Calculated properties

* Mg<sub>2</sub>LaTaO<sub>6</sub> (R-3), +1% uniaxial strain along [11-20]: AM05 (remark: doubtful) electron effective mass 1.43 mₑ